Simulation summary

1. Al2Cs3F9 [P63/mmc]: r2SCAN with spin–orbit coupling VB spin splitting 0.00 meV, spin-splitting parameter α of the valence band 0.00 eV Å, conduction-band spin splitting 0.00 meV, SOC-induced spin-splitting parameter α (conduction band) 0.00 eV Å
2. NaCuThTe3 [Cmcm]: r2SCAN with spin–orbit coupling VB spin splitting 0.00 meV, spin-splitting parameter α of the valence band 0.00 eV Å, conduction-band spin splitting 0.00 meV, SOC-induced spin-splitting parameter α (conduction band) 0.00 eV Å
3. GeKLiO3 [Cmcm]: r2SCAN with spin–orbit coupling VB spin splitting 0.00 meV, spin-splitting parameter α of the valence band 0.00 eV Å, conduction-band spin splitting 0.00 meV, SOC-induced spin-splitting parameter α (conduction band) 0.00 eV Å
4. LiAcNH [P4/nmm]: r2SCAN with spin–orbit coupling VB spin splitting 0.00 meV, spin-splitting parameter α of the valence band 0.00 eV Å, conduction-band spin splitting 0.00 meV, SOC-induced spin-splitting parameter α (conduction band) 0.00 eV Å
5. F6Hg3S2Zr [P-3m1]: r2SCAN with spin–orbit coupling VB spin splitting 0.00 meV, spin-splitting parameter α of the valence band 0.00 eV Å, conduction-band spin splitting 0.00 meV, SOC-induced spin-splitting parameter α (conduction band) 0.00 eV Å
6. CaCl4KRb [I4mm]: r2SCAN with spin–orbit coupling VB spin splitting 0.00 meV, conduction-band spin splitting 0.00 meV
7. BaCaSn [P4/nmm]: r2SCAN with spin–orbit coupling VB spin splitting 0.00 meV, spin-splitting parameter α of the valence band 0.00 eV Å, conduction-band spin splitting 0.00 meV, SOC-induced spin-splitting parameter α (conduction band) 0.00 eV Å
8. O14Te2Tl2U3 [P-1]: r2SCAN with spin–orbit coupling VB spin splitting 0.00 meV, spin-splitting parameter α of the valence band 0.00 eV Å, conduction-band spin splitting 0.00 meV, SOC-induced spin-splitting parameter α (conduction band) 0.00 eV Å
9. C8H7F3O [P212121]: r2SCAN with spin–orbit coupling VB spin splitting 0.00 meV, conduction-band spin splitting 0.00 meV
10. Rb3S8SnY3 [R-3m]: r2SCAN with spin–orbit coupling VB spin splitting 0.00 meV, spin-splitting parameter α of the valence band 0.00 eV Å, conduction-band spin splitting 0.00 meV, SOC-induced spin-splitting parameter α (conduction band) 0.00 eV Å
11. Ba3SrBe2O6 [P-3m1]: r2SCAN with spin–orbit coupling VB spin splitting 0.00 meV, spin-splitting parameter α of the valence band 0.00 eV Å, conduction-band spin splitting 0.00 meV, SOC-induced spin-splitting parameter α (conduction band) 0.00 eV Å
12. BaBrI2K [Cmcm]: r2SCAN with spin–orbit coupling VB spin splitting 0.00 meV, spin-splitting parameter α of the valence band 0.00 eV Å, conduction-band spin splitting 0.00 meV, SOC-induced spin-splitting parameter α (conduction band) 0.00 eV Å
13. C12H10CdCl2N2O6 [P21/c]: r2SCAN with spin–orbit coupling VB spin splitting 0.00 meV, spin-splitting parameter α of the valence band 0.00 eV Å, conduction-band spin splitting 0.00 meV, SOC-induced spin-splitting parameter α (conduction band) 0.00 eV Å
14. Sr2LaAgTe4 [P2/m]: r2SCAN with spin–orbit coupling VB spin splitting 0.00 meV, spin-splitting parameter α of the valence band 0.00 eV Å, conduction-band spin splitting 0.00 meV, SOC-induced spin-splitting parameter α (conduction band) 0.00 eV Å
15. Ga5As2PS3 [Pmm2]: r2SCAN with spin–orbit coupling VB spin splitting 0.00 meV, spin-splitting parameter α of the valence band 0.11 eV Å, conduction-band spin splitting 0.00 meV, SOC-induced spin-splitting parameter α (conduction band) 0.05 eV Å
16. CsTlWS4 [P21/m]: r2SCAN with spin–orbit coupling VB spin splitting 0.00 meV, spin-splitting parameter α of the valence band 0.00 eV Å, conduction-band spin splitting 0.00 meV, SOC-induced spin-splitting parameter α (conduction band) 0.00 eV Å
17. CCaCsFO3 [P-62m]: r2SCAN with spin–orbit coupling VB spin splitting 0.00 meV, conduction-band spin splitting 0.00 meV
18. AsHgO6V [P312]: r2SCAN with spin–orbit coupling VB spin splitting 10 meV, conduction-band spin splitting 0.00 meV
19. Cl2PtS2 [C2/m]: r2SCAN with spin–orbit coupling VB spin splitting 0.00 meV, spin-splitting parameter α of the valence band 0.00 eV Å, conduction-band spin splitting 0.00 meV, SOC-induced spin-splitting parameter α (conduction band) 0.00 eV Å
20. CoAsP [P21]: r2SCAN with spin–orbit coupling VB spin splitting 37 meV, conduction-band spin splitting 0.00 meV
21. tetragonal LaOCl [P4/nmm]: r2SCAN with spin–orbit coupling VB spin splitting 0.00 meV, spin-splitting parameter α of the valence band 0.00 eV Å, conduction-band spin splitting 0.00 meV, SOC-induced spin-splitting parameter α (conduction band) 0.00 eV Å
22. PRhTe [Pca21]: r2SCAN with spin–orbit coupling VB spin splitting 100 meV, conduction-band spin splitting 16 meV
23. BrCClN2Sr2 [Cm]: r2SCAN with spin–orbit coupling VB spin splitting 1 meV, conduction-band spin splitting 0.00 meV
24. Br2Cl2NbORb [C2]: r2SCAN with spin–orbit coupling VB spin splitting 100 meV, spin-splitting parameter α of the valence band 0.62 eV Å, conduction-band spin splitting 0.00 meV
25. C7H12ClO6P [P-1]: r2SCAN with spin–orbit coupling VB spin splitting 0.00 meV, spin-splitting parameter α of the valence band 0.00 eV Å, conduction-band spin splitting 0.00 meV, SOC-induced spin-splitting parameter α (conduction band) 0.00 eV Å
26. beta-B4CaO7: r2SCAN with spin–orbit coupling VB spin splitting 0.00 meV, conduction-band spin splitting 0.00 meV
27. CuO8W2Y [P2/c]: r2SCAN with spin–orbit coupling VB spin splitting 0.00 meV, spin-splitting parameter α of the valence band 0.00 eV Å, conduction-band spin splitting 0.00 meV, SOC-induced spin-splitting parameter α (conduction band) 0.00 eV Å
28. Ag3CuSe2 [Ibam]: r2SCAN with spin–orbit coupling VB spin splitting 0.00 meV, spin-splitting parameter α of the valence band 0.00 eV Å, conduction-band spin splitting 0.00 meV, SOC-induced spin-splitting parameter α (conduction band) 0.00 eV Å
29. AgBaFPo [P4/nmm]: r2SCAN with spin–orbit coupling VB spin splitting 0.00 meV, spin-splitting parameter α of the valence band 0.00 eV Å, conduction-band spin splitting 0.00 meV, SOC-induced spin-splitting parameter α (conduction band) 0.00 eV Å
30. In3PS3 [Pmn21]: r2SCAN with spin–orbit coupling VB spin splitting 0.00 meV, conduction-band spin splitting 0.00 meV
31. Li2Rb2Se4Th [C2/m]: r2SCAN with spin–orbit coupling VB spin splitting 0.00 meV, spin-splitting parameter α of the valence band 0.00 eV Å, conduction-band spin splitting 0.00 meV, SOC-induced spin-splitting parameter α (conduction band) 0.00 eV Å
32. F17Sr4Y3 [P1]: r2SCAN with spin–orbit coupling VB spin splitting 0.00 meV, conduction-band spin splitting 0.00 meV